DFT results

[optPBE-vdW] Mg2Y3 (space group P4/mmm) (remark: doubtful): refractive index at 193 nm = 0.651
[HSE06] HfTiGe (space group P4/nmm), +3% biaxial strain in the (110) plane: density of states within about 0.2 eV of the Fermi level = 0.497 states/eV per atom
[EAM (force field)] orthorhombic PbTi5 (space group #65), +0.5% biaxial strain in the (001) plane (remark: doubtful: it relaxed to a cell whose proportions differ from the given one's by over 8%): volume = 20.8 Å³ per atom
[r2SCAN] Sc2MnAuC (space group P4/mmm) (remark: not the ground state): density of states within about 0.2 eV of the Fermi level = 0.390 states/eV per atom, spin polarisation near the Fermi level = 21.63 %
[HSE06+D3] monoclinic NbTaI6Br2 (space group #5), -1.5% uniaxial strain along [010]: longest distance from I to its first shell of neighbours = 2.898 Å, mean transverse strain = 0.316 %
[PBEsol] rhombohedral WTl6O12 (space group #148), +6.75% shear strain between [11-20] and [0001]: onset of strong absorption (10 per μm) = 2.007 eV, reflectance at 589 nm = 29.41 %, refractive index at 589 nm = 3.252, extinction coefficient at 589 nm = 0.591, refractive index at 193 nm = 1.792, extinction coefficient at 193 nm = 0.833
[HSE06] rhombohedral Al4NiRu2 (space group #166): calculated band gap = 0.00 eV
[HSE06] trigonal Co6RhAg3 (space group #156): net moment = 1.34 μB per atom